First-principles data

At the r2SCAN level, Nᵢ in Ta₆V₇ (space group R-3m) shows a binding energy of an extra nitrogen atom to the host lattice of 2.07 eV, a relaxation volume of one N interstitial of 6.3 Å3 and a change in total magnetic moment of the cell on adding one N atom of 0.00 Bohr magnetons.
According to r2SCAN, interstitial N in Zr3GeN2 (space group P63/mmc) has a binding energy of an extra nitrogen atom to the host lattice of 0.59 eV, a relaxation volume of one N interstitial of 4.7 Å3 and a change in total magnetic moment of the cell on adding one N atom of 0.00 Bohr magnetons.
At the r2SCAN level, Nᵢ in NiPt₃Si₄ (space group P2₁/m) shows a binding energy of an extra nitrogen atom to the host lattice of -0.91 eV, a relaxation volume of one N interstitial of 11.9 Å3 and a change in total magnetic moment of the cell on adding one N atom of 0.00 Bohr magnetons.
At the r2SCAN level, Nᵢ in Ta₁₁V₄ (space group P4₂/mnm) shows a binding energy of an extra nitrogen atom to the host lattice of 2.07 eV, a relaxation volume of one N interstitial of 5.4 Å3 and a change in total magnetic moment of the cell on adding one N atom of 0.00 Bohr magnetons.
According to r2SCAN, interstitial N in Hf3GaC (space group Cmcm) has a binding energy of an extra nitrogen atom to the host lattice of 1.92 eV, a relaxation volume of one N interstitial of 7.2 Å3 and a change in total magnetic moment of the cell on adding one N atom of 0.00 Bohr magnetons.
According to r2SCAN, Nᵢ in Hf₂Ti₃Si₄ (space group P2₁/c) has a binding energy of an extra nitrogen atom to the host lattice of 0.84 eV, a relaxation volume of one N interstitial of 6.8 Å3 and a change in total magnetic moment of the cell on adding one N atom of 0.00 Bohr magnetons.
At the r2SCAN level, interstitial N in ZrTa2C (space group Cmmm) shows a binding energy of an extra nitrogen atom to the host lattice of 2.86 eV, a relaxation volume of one N interstitial of 4.7 Å3 and a change in total magnetic moment of the cell on adding one N atom of 0.00 Bohr magnetons.
According to r2SCAN, Nᵢ in Zr₃Ta₃N (space group Fd-3m) has a binding energy of an extra nitrogen atom to the host lattice of 3.07 eV, a relaxation volume of one N interstitial of 3.0 Å3 and a change in total magnetic moment of the cell on adding one N atom of 0.00 Bohr magnetons.
According to r2SCAN, interstitial N in Nb5Si3 (space group P63/mcm) has a binding energy of an extra nitrogen atom to the host lattice of 3.89 eV, a relaxation volume of one N interstitial of -1.5 Å3 and a change in total magnetic moment of the cell on adding one N atom of 0.00 Bohr magnetons.
According to r2SCAN, Nᵢ in Cr3Si-type Nb₃Si has a binding energy of an extra nitrogen atom to the host lattice of 0.80 eV, a relaxation volume of one N interstitial of 7.2 Å3 and a change in total magnetic moment of the cell on adding one N atom of 0.00 Bohr magnetons.
According to r2SCAN, Nᵢ in FeGa (space group R-3m) has a binding energy of an extra nitrogen atom to the host lattice of -1.18 eV, a relaxation volume of one N interstitial of 7.7 Å3 and a change in total magnetic moment of the cell on adding one N atom of 0.27 Bohr magnetons.
According to r2SCAN, Nᵢ in Zr₃SiO₈ (space group I-42m) (remark: with the framework broken) has a binding energy of an extra nitrogen atom to the host lattice of -4.72 eV.